Simulation summary

Compound	Space group	System	Theory	Result	lab value
WBaF₈	P2₁2₁2₁	-	r2SCAN	density 5.41 g cm⁻³; formation energy with respect to competing phases -31 meV atom⁻¹; atomization energy per atom 5.01 eV per atom	-
RbLi(NO3)2	P21	-	r2SCAN	density 2.49 g cm⁻³; formation energy with respect to competing phases 20 meV atom⁻¹; atomization energy per atom 3.92 eV per atom	-
AgInO₅As	C2/c	-	r2SCAN+rVV10	density 5.85 g cm⁻³; formation energy with respect to competing phases 101 meV atom⁻¹; atomization energy per atom 4.09 eV per atom	-
ZnHfO3	R-3	-	r2SCAN	density 8.41 g cm⁻³; formation energy with respect to competing phases 114 meV atom⁻¹; atomization energy per atom 6.09 eV per atom	-
Bi₄Pd₃Rh₂	P6₃/mmc	-	r2SCAN+rVV10	density 12.18 g cm⁻³; formation energy with respect to competing phases 48 meV atom⁻¹; atomization energy per atom 4.11 eV per atom; DOS(EF) 0.71 per eV per atom	-
Sc₃CuO₆	C2/m	-	r2SCAN	density 4.30 g cm⁻³; formation energy with respect to competing phases 33 meV atom⁻¹; atomization energy per atom 6.32 eV per atom	-
Ti₂O₃	P2₁	-	r2SCAN+U	density 4.27 g cm⁻³; formation energy with respect to competing phases 89 meV atom⁻¹	Ti2O3 (trigonal, R-3c): density 4.6 g/cm³
spinel Cu₂GeO₄	I4₁/amd	-	r2SCAN+U	density 5.88 g cm⁻³; formation energy with respect to competing phases 16 meV atom⁻¹	-
w-BN	P63mc	-	r2SCAN	density 3.49 g cm⁻³; formation energy with respect to competing phases 78 meV atom⁻¹; atomization energy per atom 6.79 eV per atom	density 3.48 g/cm³ (wurtzite, 300 K); BN (cubic, F-43m): cohesive energy 309 kcal/mol (four-coordinate structure)
Fe₄N	P6₃/mmc	-	r2SCAN	density 7.10 g cm⁻³; formation energy with respect to competing phases 100 meV atom⁻¹; atomization energy per atom 4.67 eV per atom; DOS(EF) 0.71 per eV per atom	Fe4N (roaldite, γ', Pm-3m): density 7.21 g/cm³
TiLi₆Si	P4/mbm	-	r2SCAN	density 1.25 g cm⁻³; formation energy with respect to competing phases 82 meV atom⁻¹; atomization energy per atom 2.49 eV per atom; DOS(EF) 0.51 per eV per atom	-
Ga₂GeSb	Cm	-	r2SCAN+rVV10	density 5.60 g cm⁻³; formation energy with respect to competing phases 35 meV atom⁻¹; atomization energy per atom 3.30 eV per atom; DOS(EF) 0.09 per eV per atom	-
WNbSrO₆	Pnma	-	r2SCAN	density 6.33 g cm⁻³; formation energy with respect to competing phases 54 meV atom⁻¹; atomization energy per atom 6.52 eV per atom; DOS(EF) 0.12 per eV per atom	-
MnCoGdSrO₆	P1	-	r2SCAN+U	density 6.75 g cm⁻³; formation energy with respect to competing phases 37 meV atom⁻¹	-
TaBF₈	C2/m	-	r2SCAN	density 3.61 g cm⁻³; formation energy with respect to competing phases 29 meV atom⁻¹; atomization energy per atom 5.37 eV per atom	-
BaLaSbO5	Pnma	-	r2SCAN	density 6.46 g cm⁻³; formation energy with respect to competing phases 26 meV atom⁻¹; atomization energy per atom 5.58 eV per atom	-
CoYSi₂	P2₁/m	-	r2SCAN	density 5.25 g cm⁻³; formation energy with respect to competing phases -8 meV atom⁻¹; atomization energy per atom 5.30 eV per atom; DOS(EF) 0.37 per eV per atom	-
W2SiO6	Pnma	-	r2SCAN	density 8.10 g cm⁻³; formation energy with respect to competing phases 133 meV atom⁻¹; atomization energy per atom 6.46 eV per atom	-
Zr₃N₄	C2/m	-	r2SCAN	density 5.75 g cm⁻³; atomization energy per atom 6.97 eV per atom	Zr3N4 (phase not stated): density 5.9 g/cm³
Sc₂Sr₂O₅	C2/m	-	r2SCAN	density 4.32 g cm⁻³; formation energy with respect to competing phases 92 meV atom⁻¹; atomization energy per atom 6.27 eV per atom	-
Cu₃Y₂As₄	P4/nmm	-	r2SCAN+rVV10	density 6.92 g cm⁻³; formation energy with respect to competing phases 75 meV atom⁻¹; atomization energy per atom 4.48 eV per atom; DOS(EF) 0.24 per eV per atom	-
Co₂CrVSi₂	Pmc2₁	-	r2SCAN	density 6.36 g cm⁻³; formation energy with respect to competing phases 13 meV atom⁻¹; atomization energy per atom 4.94 eV per atom	-
SrHI	P4/nmm	-	r2SCAN	density 4.36 g cm⁻³; formation energy with respect to competing phases -41 meV atom⁻¹; atomization energy per atom 3.16 eV per atom	density 4.43 g/cm³ (PbClF type, 298 K)
Si₅O₆	P4̄m2	-	r2SCAN+U	density 1.87 g cm⁻³	-
BiLi₂IO₆	R3̄	-	r2SCAN	density 6.10 g cm⁻³; atomization energy per atom 3.59 eV per atom	-
Co₄Fe₈Ba₃K₃As₁₂	Cmmm	-	r2SCAN	density 5.54 g cm⁻³; formation energy with respect to competing phases 30 meV atom⁻¹; atomization energy per atom 3.82 eV per atom; DOS(EF) 0.38 per eV per atom	-
HfMnLaO₅	C2	-	r2SCAN+U	density 7.79 g cm⁻³; formation energy with respect to competing phases 68 meV atom⁻¹; DOS(EF) 0.04 per eV per atom	-
Bi₃Ag₃NiSc	P3m1	NSP calculation	r2SCAN+rVV10	density 9.70 g cm⁻³; atomization energy per atom 3.39 eV per atom; DOS(EF) 0.453 per eV per atom	-
CaC₂-III	C2/m	-	r2SCAN	density 2.20 g cm⁻³; formation energy with respect to competing phases 90 meV atom⁻¹; atomization energy per atom 5.91 eV per atom	density 2.17 g/cm³ (III, X-ray density)
BiMoSbSe5	P1	-	r2SCAN+rVV10	density 6.55 g cm⁻³; formation energy with respect to competing phases 54 meV atom⁻¹; atomization energy per atom 3.56 eV per atom	-
ThFe2Al3	Cmmm	-	r2SCAN	density 6.87 g cm⁻³; formation energy with respect to competing phases 52 meV atom⁻¹; atomization energy per atom 4.66 eV per atom; DOS(EF) 0.40 per eV per atom	-
K7LiSi8	Pa-3	-	r2SCAN	density 1.72 g cm⁻³; formation energy with respect to competing phases -16 meV atom⁻¹; atomization energy per atom 2.98 eV per atom	-